DFT results

Al2O3 on Al0.25Ga0.75N(0001), Al atom (bonded to 4 O at 1.73 to 1.81 Å; 2.2 Å from the defect's centre; 2.6 Å into the amorphous Al2O3 from the interface at the Ga face (0001) of Al0.25Ga0.75N) at an O vacancy (charge +2; 3.0 Å into the amorphous Al2O3 from the interface at the Ga face (0001) of Al0.25Ga0.75N) in a stack by HSE06 (remark: one small model of the interface; the glass has partly ordered) => q_Al (IAO, ground state) 1.32 e